TiIrO4 (Cmmm, orthorhombic)
functional: DFT (r2SCAN)
energy of formation: -2.07 eV per atom

PbSnAs2 (P3m1)
functional: DFT (r2SCAN)
bulk modulus: 32 GPa

TaVBe4 (P-6m2, hexagonal)
functional: DFT (r2SCAN)
volume: 10.6 Å³ per atom

Ti2V3ZnSb3 (P63/mcm)
functional: DFT (PBE)
net moment: 0.00 μB per atom

PbLuCuS3 (R3m, rhombohedral)
functional: r2SCAN+rVV10
net moment: 0.00 μB per atom

Li3Mn2NiP3 (P4/nmm), double counting: fixed, kelvin: 600
functional: PBEsol+DMFT at 600 K with a fixed double counting
magnetic ions' share of the states at the poorer edge of the gap by DMFT, taken as 0 if there is no gap or a wide band sets it: 0.0 %

KLi2(OH)3 (P21/m)
functional: r2SCAN+rVV10
volume: 9.2 Å³ per atom

SrVReO6 (P4/nmm, tetragonal)
functional: r2SCAN+U
net moment: 0.04 μB per atom

KLa3GeS3 (R3m, rhombohedral)
functional: r2SCAN+rVV10
net moment: 0.00 μB per atom

MnV2O6 (C2/m)
functional: r2SCAN+U
calculated band gap: 1.72 eV

LaGe (Cmcm, orthorhombic)
functional: DFT (r2SCAN)
energy of formation: -0.94 eV per atom

LiMn2AsN (P4/mmm, tetragonal)
functional: DFT (r2SCAN)
volume: 12.7 Å³ per atom

Au2BeGa2 (P-3m1, trigonal)
functional: DFT (r2SCAN)
net moment: 0.00 μB per atom

NaCoSnO4 (P-6), no spin
functional: DFT (r2SCAN)
density: 5.98 g/cm³
cohesive energy: 4.55 eV/atom

Cs2NiO3 (C2/m, monoclinic)
functional: r2SCAN+U
energy of formation: -1.12 eV per atom

CoO (P42/mnm)
functional: r2SCAN+U
largest atomic moment: 2.45 μB
magnetisation: 0.00 T
lead of parallel spins over the best other order: -54 meV per magnetic atom
measured: CoO (NaCl type): ordered moment 3.8 μB (for Co, low temperature, type 2 structure, moment 11.5 deg from [001], neutron diffraction)

Mn2PN3 (Imm2)
functional: r2SCAN+rVV10
net moment: 0.00 μB per atom

ringwoodite (Mg2SiO4)
functional: DFT (PBE)
calculated least direct gap: 4.77 eV
measured: Mg2SiO4 (forsterite, Pnma): band gap 7.8 eV

LuCuGe (P63mc, hexagonal)
functional: DFT (PBE)
net moment: 0.00 μB per atom

Rb3LaI3Br3 (C2/c, monoclinic)
functional: hybrid DFT (HSE06)
calculated least direct gap: 4.57 eV

C2N2S2 (C2, monoclinic)
functional: rev-vdW-DF2
energy of formation: 0.53 eV per atom

KAlSi3O8 (P-1)
functional: r2SCAN0
energy of formation: -3.12 eV per atom
measured: formation enthalpy -946.3 kcal/mol (microcline, 298 K)

Cs2Ni2O3 (I4/mmm)
functional: DFT (r2SCAN)
net moment: 0.00 μB per atom

Ca3Pt2Sn3 (P-62m, hexagonal)
functional: DFT (r2SCAN)
energy of formation: -0.79 eV per atom